Computed values

formula  system  functional  remark  Rh 3d5/2 binding energy (referenced to the Fermi level, calibrated to one measured line) [eV]  ΔBE(Rh 3d5/2) vs. the substrate peak [eV]
bare Rh(111) surface  surface Rh atom (bonded to 9 Rh, and to N of the adsorbate; 0.1 Å above the adsorbate-free surface's top heavy atom; one of 2 alike) beside the adsorbed product of the step NMe2* → MeN=CH2* + H* (earlier: NMe2 is adsorbed alone), θ = 1.01 nm⁻²  PBEsol ΔSCF on r2SCAN+rVV10 geometries  its lab check passed, but had no case like this; the product may have lower forms  307.17  -0.05